First-principles data

At the optB88-vdW level, Zn substituting for Au in Pd3AuBi6Sb2 (R-3) (1 in 4) shows a DOS within ~0.4 eV of EF of 0.443 states/eV per atom. At the r2SCAN meta-GGA level, a neutral Rh monovacancy (10-fold site) in orthorhombic CuRh2Sn2 (Pmma, No. 51) (30-atom supercell) shows a DOS within ~0.4 eV of EF of 0.449 states/eV per atom. At the r²SCAN+SOC level, a nanosheet of ruthenium monosulfide shows a DOS within ~0.4 eV of EF of 0.293 states/eV per atom. At the r²SCAN+SOC level, Cl substituting for O in Rb2AcOsO6 (Fm-3m) (16.7% Cl) shows a DOS within ~0.4 eV of EF of 0.530 states/eV per atom. At the HISS level, a neutral Si vacancy (next to 4 Mo, 6 Si and 2 W) in W2TiMoSi4 (Pmm2) (32-atom cell) shows a DOS within ~0.4 eV of EF of 0.350 states/eV per atom. At the GGA-PBEsol level, a Fe-on-Ir substitution in cubic CoIrZnZr (F-43m, No. 216) (1 out of 8) shows a DOS within ~0.4 eV of EF of 0.449 states/eV per atom. At the GGA-PBEsol level, a Hf-on-Zr substitution (site 2 of 2) in hexagonal GaN2SZr4 (P-6m2, No. 187) (1 out of 16) shows a DOS within ~0.4 eV of EF of 0.391 states/eV per atom. At the GGA-PBEsol level, L10 AuCu shows a DOS within ~0.4 eV of EF of 0.279 states/eV per atom. According to SOGGA, a neutral Mo monovacancy (site 2 of 2) in hexagonal Co3Mo2Rh3 (P-6m2, No. 187) (24-atom supercell) has a DOS within ~0.4 eV of EF of 1.020 states/eV per atom, an electron spin polarization in an energy window around EF of -28.54 %, a total spin moment per cell of 10.09 Bohr magnetons and a largest on-site spin moment of 1.321 Bohr magnetons. At the GGA-PBEsol level, a Sb-on-Si substitution in trigonal Ge2SiTi6 (P31m, No. 157) (1 out of 6) shows a DOS within ~0.4 eV of EF of 0.706 states/eV per atom. At the HSE06 hybrid DFT level, a neutral Rh monovacancy in monoclinic RhSn4 (C2/m, No. 12) (30-atom supercell) shows a DOS within ~0.4 eV of EF of 0.356 states/eV per atom. At the MS0 level, orthorhombic Hf3Ru2Ti (Amm2, No. 38) shows a DOS within ~0.4 eV of EF of 0.939 states/eV per atom. According to r²SCAN+D3(BJ)-ATM+SOC, a neutral Ir monovacancy (site 2 of 3) in tetragonal As3Ir4La2Sb (P-4m2, No. 115) (30-atom supercell) has a DOS within ~0.4 eV of EF of 0.479 states/eV per atom. At the DFT-LDA level, N substituting for C (site 2 of 2) in Si4C3Ge (Pmm2) (16.7% N) shows a DOS within ~0.4 eV of EF of 0.148 states/eV per atom. According to HSE06 hybrid DFT, orthorhombic Ga2Sc5Sn (Fmmm, No. 69) has a DOS within ~0.4 eV of EF of 0.618 states/eV per atom. According to r²SCAN+rVV10, a Mo-on-Ta substitution (next to 12 Co and 4 Ta) in tetragonal Co8NbTa3 (P-4m2, No. 115) (1 out of 6) has a DOS within ~0.4 eV of EF of 0.991 states/eV per atom, an electron spin polarization in an energy window around EF of -5.09 %, a total spin moment per cell of 26.16 Bohr magnetons and a largest on-site spin moment of 1.575 Bohr magnetons. At the HSE06+D3(BJ) level, a neutral Cu monovacancy (11-fold site) in monoclinic copper(I) telluride (C2/m, No. 12) (24-atom supercell) shows a DOS within ~0.4 eV of EF of 0.176 states/eV per atom. According to HISS, tetragonal Al3MoRu4 (I4/mmm, No. 139) has a DOS within ~0.4 eV of EF of 0.238 states/eV per atom. According to GGA-PBEsol, Zn substituting for Si (site 1 of 3) in Co3Ni2Si10 (I4/mmm) (10% Zn) has a DOS within ~0.4 eV of EF of 0.349 states/eV per atom. According to GGA-PBEsol, a neutral Na monovacancy (site 2 of 3) in monoclinic Br6Na3V (C2, No. 5) (30-atom supercell) has a DOS within ~0.4 eV of EF of 0.413 states/eV per atom, an electron spin polarization in an energy window around EF of 99.99 %, a total spin moment per cell of 5 Bohr magnetons and a largest on-site spin moment of 1.616 Bohr magnetons. At the DFT-LDA level, the neutral In self-interstitial in cubic CoInSb (F-43m, No. 216) (24-atom supercell) shows a DOS within ~0.4 eV of EF of 0.523 states/eV per atom. According to HISS, Ge substituting for Al in antiperovskite La3AlN (Pm-3m) (1 in 8) has a DOS within ~0.4 eV of EF of 0.387 states/eV per atom. At the WC level, Rh3CuZn2 (Cmmm) shows a DOS within ~0.4 eV of EF of 1.157 states/eV per atom. At the HSE06 hybrid DFT level, a neutral Ga monovacancy (4-fold site) in orthorhombic Ga3GeSr2Zn4 (C222, No. 21) (30-atom supercell) shows a DOS within ~0.4 eV of EF of 0.295 states/eV per atom.